Calculated properties

compound	space group	case	lab value	theory	remark	result
BiK18P5	Cm	-	-	r2SCAN+rVV10	-	E_form -0.4 eV/atom
Mo2WO7	P21	-	-	r2SCAN+rVV10	the magnetic order is undecided	maximum magnetic moment on an individual atom 0.12 Bohr magnetons; magnetization 0.00 T; magnitude of the spin polarisation of the Fermi-level density of states 2 %; min(E_non-FM) − EFM 0.0 meV per magnetic atom
MgNb	Pm-3m	-	-	r2SCAN	-	E_form 0.6 eV/atom
CoNi2Ge2	Pmma	-	-	r2SCAN	-	E_form -0.2 eV/atom
La2Cr2B3	Cm	-	-	r2SCAN	-	maximum magnetic moment on an individual atom 2.01 Bohr magnetons; magnetization 0.00 T; magnitude of the spin polarisation of the Fermi-level density of states 0.00 %; min(E_non-FM) − EFM -79 meV per magnetic atom
Li13Mn4(PO4)3P4	I-42m	-	-	HSE06	-	maximum magnetic moment on an individual atom 4.17 Bohr magnetons; magnetization 0.00 T; min(E_non-FM) − EFM -377 meV per magnetic atom
PtInS4	C2/m	-	-	r2SCAN+rVV10	-	calculated band gap 0.7 eV
Zn2Ba3O5	Ccce	-	-	r2SCAN	-	density ρ 5.94 g cm⁻³; E_compound − E_competing phases 26 meV/atom; energy of cohesion 4.68 eV/atom
bismuth manganese trioxide	Pc	-	BiMnO3 (monoclinic perovskite, C2/c): saturation moment per atom = 0.72 μB	r2SCAN+U	-	net magnetic moment μ 0.8 μB per atom
V2Ba2Se5	P-1	-	-	r2SCAN	-	E_form -1.6 eV/atom
ordered Ta0.25Nb0.75N	P63/mmc	-	-	r2SCAN	-	volume 11 Å^3/atom
Na4CdOF4	P4/mmm	-	-	HSE06	-	calculated band gap 1.8 eV
Ti2Y2Si3	Cmcm	-	-	r2SCAN	-	volume 20 Å^3/atom
epsilon-FeSi	P213	(210) surface	-	r2SCAN	-	surface energy σ 2.1 J/m^2
Co2TiAs	Fm-3m	(211) slab	-	r2SCAN	-	surface energy σ 1.4 J/m^2
NbNiYO5	P-1	-	-	r2SCAN+U	-	volume 12 Å^3/atom